Computed values

suredaite (PbSnS3), substitutional Bi on the Sn site, substitution level 1/8 by LDA (remark: doubtful: it includes the strain energy of another functional's geometry) -> substitution energy E_sub 1.25 eV
rhombohedral Sc2GaAl2N5 (space group R-3m, No. 166), substitutional Ge on the Ga site, substitution level 1/4 by LDA (remark: doubtful: it includes the strain energy of another functional's geometry) -> substitution energy E_sub 1.26 eV
tetragonal MgPt2Ga (space group I4/mmm, No. 139), substitutional Zn on the Mg site, substitution level 1/8 by r²SCAN -> substitution energy E_sub 0.75 eV
rhombohedral CdZn6S7 (space group R3m, No. 160), substitutional P on the S site (site 4 of 7), substitution level 1/21 by r2SCAN+D3(BJ)-ATM+SOC (remark: doubtful: it includes the strain energy of another functional's geometry) -> substitution energy E_sub 2.77 eV
triclinic MgHgSe2 (space group P1, No. 1), substitutional Li on the Hg site (site 1 of 2), substitution level 1/8 by BLYP (remark: doubtful: it includes the strain energy of another functional's geometry) -> substitution energy E_sub -0.90 eV
Hf2Ge3SiN8 (space group Cm), Sb substituting for Ge (3-fold site), 1 in 6 by GGA-PBEsol -> substitution energy E_sub 1.83 eV
indium monophosphide, substitutional Fe on the In site, substitution level 1/16 by r²SCAN -> substitution energy E_sub 1.34 eV
monoclinic ZnTiNb2O8 (space group P2, No. 3), substitutional Al on the Zn site, substitution level 1/4 by r2SCAN+D3(BJ)-ATM -> substitution energy E_sub -2.83 eV
wakefieldite (yttrium vanadate), substitutional Ga on the vanadium site, substitution level 1/8 by GGA-PBEsol -> substitution energy E_sub 7.61 eV
rhombohedral Ba2BiTaO6, substitutional Re on the Ta site, substitution level 1/4 by r2SCAN+rVV10 -> substitution energy E_sub 5.86 eV
tetragonal BaSc4Al5 (space group P4/mmm, No. 123), substitutional Sn on the Al site (site 3 of 3), substitution level 1/20 by GGA-PBEsol -> substitution energy E_sub -0.14 eV
W3MoS7Se (space group Pm), Br substituting for S (site 6 of 7), 1 in 28 by rVV10 -> substitution energy E_sub 1.88 eV
FeCo5Ga6 (space group C2/m), Cd substituting for Ga (next to 6 Co and 2 Fe), 1 in 12 by r²SCAN -> substitution energy E_sub 1.74 eV
Chevrel-phase Mo3S4, substitutional B on the S site (4-fold site), substitution level 1/16 by r²SCAN -> substitution energy E_sub 3.31 eV
hexagonal WNbS4 (space group P-6m2, No. 187), substitutional Fe on the Nb site, substitution level 1/4 by GGA-PBEsol (remark: doubtful: it includes the strain energy of another functional's geometry) -> substitution energy E_sub 1.55 eV
trigonal CdHg2Zn3S6 (space group P3m1, No. 156), substitutional Ga on the Zn site (site 1 of 3), substitution level 1/12 by r2SCAN+SOC -> substitution energy E_sub 1.14 eV
Rh2O3(II)-type aluminum(III) oxide, substitutional Ni on the Al site, substitution level 1/16 by GGA-PBEsol -> substitution energy E_sub 6.03 eV
tetragonal La2Ni3CuAs4 (space group P-4m2, No. 115), substitutional Pt on the Cu site, substitution level 1/4 by optB88-vdW (remark: doubtful: it includes the strain energy of another functional's geometry) -> substitution energy E_sub -0.39 eV
PNO (space group P32), Si substituting for P, 1 in 18 by GGA-PBEsol -> substitution energy E_sub 0.02 eV
MgB7 (space group Imma), Ga substituting for B (site 5 of 5), 1 in 56 by BEEF-vdW (remark: doubtful: it includes the strain energy of another functional's geometry) -> substitution energy E_sub 3.16 eV
triclinic In5AlAs2Sb4 (space group P1, No. 1), substitutional Te on the Sb site (site 2 of 4), substitution level 1/12 by r2SCAN+rVV10+SOC (remark: doubtful: it includes the strain energy of another functional's geometry) -> substitution energy E_sub -0.01 eV
L12 titanium trialuminide, substitutional In on the Al site, substitution level 1/24 by GGA-PBEsol -> substitution energy E_sub 0.73 eV
cubic Ba2ZnSn (space group Fm-3m, No. 225), substitutional Ca on the Ba site, substitution level 1/16 by LDA (remark: doubtful: it includes the strain energy of another functional's geometry) -> substitution energy E_sub -0.01 eV
tetragonal CdHg2SeTe2 (space group I-4m2, No. 119), substitutional vanadium on the Cd site, substitution level 1/5 by HSE (remark: doubtful) -> substitution energy E_sub 0.21 eV